compound; symmetry; system; functional; remark; surface formation energy [J/m²]
(001) TiPdO₄ surface; #31; -; r2SCAN; may be polar; 1.4
(111) Be₄Ge₅As₆Po surface; #216; -; r2SCAN; may be polar; 0.8
TeSe2; C2; (310) surface; r2SCAN+rVV10; -; 0.3
(001) GaCuNi₆ surface; #123; -; r2SCAN; -; 2.1
(510) Cr₅La₅O₁₄ surface; #15; -; r2SCAN+U; -; 1.4
silver gallium sulfide (AgGaS₂); #156; (011̄1) surface; r2SCAN; -; 0.3
Co2ZnGe; P-6m2; (20-21) surface; r2SCAN; -; 1.1
(011) Ni₃FeGe₃As surface; #6; -; r2SCAN; -; 1.2
(101̄4) Mn₇V₂Nb₃ surface; #160; -; r2SCAN; -; 2.5
(0001) In₂Fe₄O₉ surface; #165; -; r2SCAN; -; 1.0
(101) ThY₃SbO₅ surface; #44; -; r2SCAN; -; 0.9
(010) Al₆Co₅Mn surface; #65; -; r2SCAN; -; 2.1
CaNbO3; Pnma; (021) surface; PBEsol; -; 1.4
(101̄2) ordered HfNbMn₃Ga₀.₅Al₀.₅ surface; #156; -; r2SCAN; -; 2.3
(011) Cr₂BiO₅ surface; #14; -; r2SCAN; may be polar; 1.1
(100) TiHfLa₃LiO₉ surface; #14; -; r2SCAN; -; 1.3